Computed values

Formula	Symmetry	System	Functional	Result
V<sub>2</sub>Fe	P-3m1	at a pressure of 7.5 GPa	DFT (LDA)	density of states within about 0.2 eV of the Fermi level 0.587 states/eV per atom
AgCuAl6	P4/mmm	-	DFT (r2SCAN)	density of states within about 0.2 eV of the Fermi level 0.349 states/eV per atom
ordered Ga<sub>2</sub>Se<sub>0.5</sub>Te<sub>2.5</sub>	R-3m	-	DFT (LDA)	density of states within about 0.2 eV of the Fermi level 0.414 states/eV per atom
RuAgZnSn	F-43m	using the RuRhZnSn cell parameters	OFR2	density of states within about 0.2 eV of the Fermi level 0.511 states/eV per atom; mean Fermi velocity 6.202 10⁵ m/s
Pt<sub>3</sub>In	Cmmm	-	r²SCAN+SOC	density of states within about 0.2 eV of the Fermi level 0.453 states/eV per atom; mean Fermi velocity 4.374 10⁵ m/s
Ca<sub>2</sub>BiSb<sub>2</sub>	Immm	-2.4% biaxial strain parallel to (100)	DFT-PBEsol	density of states within about 0.2 eV of the Fermi level 0.397 states/eV per atom; energy relative to the unstrained cell 6.713 meV/atom; mean in-plane stress, positive in tension -1.527 GPa
Mg2NbPd3	P4/mmm	-	DFT (r2SCAN)	density of states within about 0.2 eV of the Fermi level 0.416 states/eV per atom; Drude plasma energy (mean over directions) 5.179 eV; Drude plasma energy (in the basal plane) 5.109 eV; Drude plasma energy (along c) 5.317 eV; resistivity times mean free path, ρλ (mean over directions) 12.60 10⁻¹⁶ Ω m²; resistivity times mean free path, ρλ (in the basal plane) 12.42 10⁻¹⁶ Ω m²
Hf<sub>2</sub>NiGa<sub>3</sub>	R-3m	-	LDA (VWN)	density of states within about 0.2 eV of the Fermi level 0.793 states/eV per atom
Sc3Ir2Ag	Cmmm	on the lattice of Sc3Ir2Cu	HSE12	density of states within about 0.2 eV of the Fermi level 0.375 states/eV per atom
CaYSeS	R3m	under +1.2% shear between [0001] and [1-100]	DFT-PBEsol	density of states within about 0.2 eV of the Fermi level 0.342 states/eV per atom; mean Fermi velocity 6.356 10⁵ m/s; energy relative to the unstrained cell 0.647 meV/atom; shear stress 0.773 GPa
BaPdAlIn	R3m	on the lattice of BaPdZnIn	DFT-PBEsol	density of states within about 0.2 eV of the Fermi level 0.717 states/eV per atom; mean Fermi velocity 3.974 10⁵ m/s
WRuIrCu	Pmmm	-	hybrid DFT (HSE06)	density of states within about 0.2 eV of the Fermi level 0.295 states/eV per atom; mean Fermi velocity 4.914 10⁵ m/s; shear modulus (Hill average) 118.0 GPa; Young's modulus (Hill average) 313.4 GPa; Poisson's ratio (Hill average) 0.328; longitudinal speed of sound in a polycrystal 5.309 km/s